First-principles data

Within LAK on r2SCAN geometries, a Zn atom (bonded to 4 O; 3.89 Å from the defect) at an O vacancy holding one H (charge +1; as H on metal; the missing O was bonded to 1 In, 1 Ga and 1 Zn; nearest metals Ga at 1.7 Å, Zn at 2.1 Å, In at 2.3 Å, Zn at 2.8 Å and Zn at 3.0 Å) in InGaZnO4 (amorphous) (remark: such values missed their lab check; a learned potential made the glass; the sign means little, as η is near 1) is found to have a C_Q (e²qQ/h) of ⁶⁷Zn of -25.9 MHz.